Calculated properties

At the r²SCAN+rVV10 level, the reaction Ti-O + H2O → Ti-OH + H-O of one molecule with one Ti-O bond in TiO2 in the amorphous state (at one 1.82 Å bond picked for a low product, with the attacked Ti bonded to 5 O, and the leaving O to 2 Ti at an angle of 146° to the bond, in the product) (remark: a learned potential made the glass; other bonds change too; the attacked bond doesn't fully break) shows a q_Bader(attacked Ti) of 2.31 e, a Bader charge on the leaving O atom of -1.24 e, a Bader charge of the oxygen from the molecule of -1.27 e and a QTAIM charge of the transferred H atom of 0.66 e.